Simulation summary

According to r²SCAN, CaZn2 (I41/amd) has a magnetic moment per atom of 0.0 μ_B/atom.

At the r2SCAN+rVV10 level, Be<sub>3</sub>HCl<sub>5</sub> (#12) shows a magnetic moment per atom of 0.0 μ_B/atom.

At the r²SCAN level, RbSrThF<sub>7</sub> (#11) shows a magnetic moment per atom of 0.0 μ_B/atom.

At the r²SCAN level, Sr<sub>2</sub>CrWO<sub>6</sub> (#225) shows a magnetic moment per atom of 0.2 μ_B/atom.

According to r2SCAN+U, Li<sub>3</sub>V<sub>2</sub>O<sub>5</sub> (#11) has a magnetic moment per atom of 0.0 μ_B/atom.

At the PBE level, Al<sub>2</sub>B<sub>2</sub>P<sub>2</sub>O<sub>11</sub> (#8) shows a magnetic moment per atom of 0.0 μ_B/atom.

According to r2SCAN+U, Y<sub>2</sub>CdO<sub>4</sub> (#227) has a magnetic moment per atom of 0.0 μ_B/atom.

According to r2SCAN+U+rVV10, VF<sub>4</sub> (vanadium tetrafluoride) (#67) has a magnetic moment per atom of 0.0 μ_B/atom.

According to r²SCAN, Ta<sub>4</sub>Zn<sub>3</sub> (#191) has a magnetic moment per atom of 0.0 μ_B/atom.

At the PBE level, KNb<sub>4</sub>O<sub>6</sub> (#123) shows a magnetic moment per atom of 0.0 μ_B/atom.

According to PBE, Y2MgNi2 (P4/mbm) has a magnetic moment per atom of 0.0 μ_B/atom.

At the r²SCAN level, Cd<sub>3</sub>SiO<sub>5</sub> (tricadmium silicate) (#129) shows a magnetic moment per atom of 0.0 μ_B/atom.

According to r²SCAN, Li4CaO3 (R-3m) has a magnetic moment per atom of 0.0 μ_B/atom.

At the r2SCAN+rVV10 level, RbAlS2 (I-4) shows a magnetic moment per atom of 0.0 μ_B/atom.

At the r²SCAN level, Hf<sub>7</sub>Ta<sub>4</sub>Co<sub>8</sub> (#139) shows a magnetic moment per atom of 0.0 μ_B/atom.

At the PBE level, Ce<sub>3</sub>Ga<sub>11</sub> (#71) shows a magnetic moment per atom of 0.2 μ_B/atom.

According to PBE, V<sub>2</sub>Os<sub>5</sub>AlB<sub>2</sub> (#127) has a magnetic moment per atom of 0.0 μ_B/atom.

According to r²SCAN, CoFeO<sub>3</sub> (#33) has a magnetic moment per atom of 0.0 μ_B/atom.

According to r²SCAN, Co<sub>2</sub>Ni<sub>3</sub>Al<sub>6</sub> (#123) has a magnetic moment per atom of 0.2 μ_B/atom.

At the r2SCAN+rVV10 level, La4Cu2O4Se3 (I4/mmm) shows a magnetic moment per atom of 0.0 μ_B/atom.

According to HSEsol, TlAg<sub>3</sub>S<sub>2</sub> (#164) has a magnetic moment per atom of 0.0 μ_B/atom.

According to r2SCAN+rVV10, Rb<sub>2</sub>ZrI<sub>6</sub> (#128) has a magnetic moment per atom of 0.0 μ_B/atom.

According to r²SCAN, Ra<sub>2</sub>GaPaO<sub>6</sub> (#225) has a magnetic moment per atom of 0.0 μ_B/atom.

According to r²SCAN, AcMoO3 (R-3c) has a magnetic moment per atom of 0.0 μ_B/atom.

At the r²SCAN level, RhBe (#221) shows a magnetic moment per atom of 0.0 μ_B/atom.

According to HSE06, PdTcF<sub>6</sub> (#102) has a magnetic moment per atom of 0.1 μ_B/atom.

At the r²SCAN level, Sr<sub>3</sub>BiI<sub>3</sub> (#221) shows a magnetic moment per atom of 0.0 μ_B/atom.

At the r²SCAN level, Ruddlesden–Popper Ba<sub>3</sub>Sn<sub>2</sub>O<sub>7</sub> shows a magnetic moment per atom of 0.0 μ_B/atom.

According to r²SCAN, GdSeF (P4/nmm) has a magnetic moment per atom of 0.0 μ_B/atom.

At the HSEsol level, niobium trisulfide-I (#2) shows a magnetic moment per atom of 0.0 μ_B/atom.

According to r2SCAN+rVV10, CsMgFeS<sub>3</sub> (#12) has a magnetic moment per atom of 0.0 μ_B/atom.

At the r2SCAN+U level, Cr<sub>2</sub>TeO<sub>5</sub> (#11) shows a magnetic moment per atom of 0.0 μ_B/atom.